## Mo(110) with one threefold-site O atom per two top-layer Mo atoms (2×1 periodicity), surface Mo atom (bonded to O and 10 Mo, and to Cl of the adsorbate; 1.1 Å below the adsorbate-free surface's top heavy atom; one of 4 alike) beside reacted Cl2 (split into 2 × Cl (on Mo)), adsorbate coverage of 0.89 per nm²
PBEsol ΔSCF on r2SCAN+rVV10 geometries results
remark: other products may be lower
Mo 3d5/2 XPS peak position on a Fermi-referenced binding-energy scale calibrated with one measured line: 228.04 eV
ΔE_B(Mo 3d5/2) relative to the substrate line: 0.14 eV